DFT results

Q: What does r²SCAN+rVV10 give for triclinic Bi5SrO9 in P1, #1?
A: The formation enthalpy is -1.48 eV/atom.

Q: What does r²SCAN+rVV10 give for monoclinic Sn2MgK2S6 in C2/m, #12?
A: The hole effective mass along a is 0.50 m_e, the effective hole mass parallel to b is 0.64 m_e and the out-of-plane hole effective mass (⊥ ab) is 22 m_e.

Q: What does DFT-HSE06 give for monoclinic C7H19Cl2N3OPtS in Cc, #9?
A: The computed direct band gap is 4.31 eV, the computed band gap with SOC is 4.24 eV and the computed SOC-corrected minimum direct gap is 4.27 eV.

Q: What does DFT-r2SCAN give for trigonal Ti3CSbN in P-3m1, #164 (remark: metallic, and in good metals electrons carry most of the heat)?
A: The bulk modulus divided by modulus of rigidity is 2.17, the longitudinal elastic wave velocity (vl) is 6.76 km s⁻¹, the transverse wave speed cT is 3.61 km s⁻¹, the Debye velocity is 4.03 km s⁻¹, the Debye characteristic temperature is 510 K and the amorphous limit of the lattice thermal conductivity is 1.4 W m-1 K-1.

Task: estimate the r²SCAN+U result for Cs2LiFe3F12 in R-3m.
Answer: formation enthalpy -2.84 eV/atom

Q: What does r²SCAN+U give for monoclinic CrAlY2O6 in P2_1/c, #14?
A: The logarithmic volume derivative of the magnetic moment is 0.15 and the incompressibility K is 210 GPa.

Task: estimate the DFT-r2SCAN result for hexagonal Sc3SiN2 in P6_3/mmc, #194.
Answer: dNN(Sc–N) 2.19 Å and dNN(Sc–Si) 2.83 Å

Q: What does DFT-r2SCAN give for orthorhombic Nb2ZrP in Cmcm, #63?
A: The average partial charge on zirconium by Bader partitioning is 1.24 e, the average partial charge on niobium by Bader partitioning is 0.27 e and the average partial charge on phosphorus by Bader partitioning is -1.79 e.